DFT results

## In2CdPbBr6 (space group P4mm)
r2SCAN+rVV10 shifted to the HSE06 gap results
refractive index perpendicular to the c axis at 589 nm: 2.22
c-axis refractive index at 589 nm: 2.23

## In9Ag3Sr (space group C2/m)
DFT-r2SCAN results
width of the hyperbolic region: 0.00 eV
average interband contribution to Im(ε) in the 800–2500 nm range: 72

## Ga6Cu (space group Cmcm)
DFT-r2SCAN results
ΔE_f: 0.04 eV atom⁻¹

## SrRuAl11 (space group C2/m)
DFT-r2SCAN results
per-atom electron population of the occupied Ru(4d) states: 7.7
Ru 4d-band center vs. E_F (occupied states): -2.86 eV
per-atom electron population of the occupied Al(3p) states: 2.1
Al 3p-band center vs. E_F (occupied states): -4.15 eV

## Mn2Ce2RaO7 (space group I4/mmm)
r2SCAN+U results
per-atom electron population of the occupied Ce(5d) states: 1.3
Ce 5d-band center vs. E_F (occupied states): -4.45 eV
per-atom electron population of the occupied Ce(4f) states: 1.1
Ce 4f-band center vs. E_F (occupied states): -0.73 eV
per-atom electron population of the occupied Mn(3d) states: 5.0
Mn 3d-band center vs. E_F (occupied states): -4.33 eV

## CuVO3 (space group Im-3)
DFT-r2SCAN results
total magnetic moment per atom: 0.00 μB/atom

## PaSm2K2Se6 (space group C2/m)
r2SCAN+rVV10 results
per-atom electron population of the occupied Se(4p) states: 4.7
mean energy of the filled selenium 4p states measured from the valence band edge: -3.03 eV

## Ti5Ba6S15F (space group C222_1)
DFT-r2SCAN results
separation of the two highest valence bands in the VBM spin channel: 0.00 eV

## TiNbPdAu (space group P4mm)
DFT-r2SCAN results
second-order elastic constant C11: 234 GPa
second-order elastic constant C12: 163 GPa
second-order elastic constant C13: 143 GPa
second-order elastic constant C33: 244 GPa
second-order elastic constant C44: 104 GPa
second-order elastic constant C66: 103 GPa

## In3Au4Sb3 (space group P3m1)
DFT-r2SCAN results
absorptive part of the interband relative permittivity at 3 eV: 12
absorptive part of the interband relative permittivity at 5 eV: 4.7

## ZrZn2Si (space group P4/mmm)
DFT-r2SCAN results
average Bader volume per Zr atom: 14.1 Å³
average Bader volume per Zn atom: 14.8 Å³
average Bader volume per Si atom: 19.3 Å³

## ZnAu2Ag (space group Cmmm)
DFT-r2SCAN results
volume: 16.6 A^3/atom

## CuCoSc2 (space group P4/mmm)
DFT-r2SCAN results
D(E_F): 0.52 per eV per atom

## SrPtCuGe2 (space group I-4m2)
DFT-r2SCAN results
density of states at the Fermi level with spin-orbit coupling: 0.46 per eV per atom

## Ca2Al3O8H3 (space group Cmce)
DFT-r2SCAN results
average Bader charge of Ca: 1.64 e
average Bader charge of Al: 2.56 e
average Bader charge of O: -1.59 e
average Bader charge of H: 0.59 e

## GeSi64 (space group P-43m)
DFT-r2SCAN results
ΔE_f: 0.07 eV atom⁻¹

## RbHg2VBr8 (space group P-1)
r2SCAN+rVV10 results
total magnetic moment per atom: 0.00 μB/atom

## Al3Nb2Hf2 (space group P6/mmm)
DFT-r2SCAN results
main component V_zz of the EFG tensor at Hf: 8.76 ×10²¹ V/m²
EFG asymmetry (Hf): 0.00
Hf quadrupolar coupling magnitude: 714 MHz
highest nuclear quadrupole resonance frequency of hafnium: 153 MHz
main component V_zz of the EFG tensor at Nb: 7.91 ×10²¹ V/m²
EFG asymmetry (Nb): 0.00

## Cu2As4S3Cl2 (space group P2_1/m)
r2SCAN+rVV10 results
second-order elastic constant C11: 52.2 GPa
second-order elastic constant C12: 17.2 GPa
second-order elastic constant C13: 11.5 GPa
second-order elastic constant C22: 48.8 GPa
second-order elastic constant C23: 14.2 GPa
second-order elastic constant C33: 40.1 GPa

## Na4O4C (space group P1)
r2SCAN with spin–orbit coupling results
valence-band spin splitting: 0.00 meV
spin splitting Δ_CB: 0.00 meV

## Rb3Bi2Br9 (space group P21/c)
r2SCAN+rVV10 results
average Bader volume per Rb atom: 29.1 Å³
average Bader volume per Bi atom: 22.1 Å³
average Bader volume per Br atom: 41.6 Å³

## AuLaS2 (space group P2_1/m)
DFT-HSE06 results
computed energy gap: 1.73 eV

## ZnSr2Si (space group P2_1/m)
DFT-r2SCAN results
absorptive part of the interband relative permittivity at 0.5 eV: 13
absorptive part of the interband relative permittivity at 0.75 eV: 13
absorptive part of the interband relative permittivity at 1 eV: 15
absorptive part of the interband relative permittivity at 1.25 eV: 21
absorptive part of the interband relative permittivity at 1.5 eV: 27
absorptive part of the interband relative permittivity at 2 eV: 14

## KUBS4 (space group P21/m)
DFT-r2SCAN results
total magnetic moment per atom: 0.29 μB/atom

## Ga2Au2ZrHf (space group P-6m2)
DFT-r2SCAN results
B_0: 142 GPa

## SnPtRh6 (space group C2/m)
DFT-r2SCAN results
bandgap calculated with spin–orbit coupling (SOC): 0.00 eV

## PdCoTe4 (space group C2/m)
r2SCAN+rVV10 results
shortest Co–Te bond length: 2.53 angstrom
shortest Pd–Te bond length: 2.68 angstrom

## HoBaLiS3 (space group Cmcm)
DFT-r2SCAN results
hole effective mass along the c axis: 0.66 mₑ
hole eff. mass (a direction): 1.3 mₑ
effective hole mass parallel to b: 1.3 mₑ

## AuPdSr6 (space group R-3)
DFT-r2SCAN results
total magnetic moment per atom: 0.04 μB/atom

## FeAl3 (iron trialuminide) (space group P4_2/mnm)
DFT-r2SCAN results
volume: 15.2 A^3/atom

## CoLiK2F6 (space group Immm)
DFT-HSE06 results
magnitude of the largest Co magnetic moment within atomic spheres: 3.21 Bohr magnetons
magnitude of the largest F magnetic moment within atomic spheres: 0.11 Bohr magnetons

## Nb2ZnC (space group P63/mmc)
DFT-r2SCAN results
absorptive part of the interband relative permittivity at 0.5 eV: 53
absorptive part of the interband relative permittivity at 0.75 eV: 49
absorptive part of the interband relative permittivity at 1 eV: 37
absorptive part of the interband relative permittivity at 1.25 eV: 32
absorptive part of the interband relative permittivity at 1.5 eV: 27
absorptive part of the interband relative permittivity at 2 eV: 23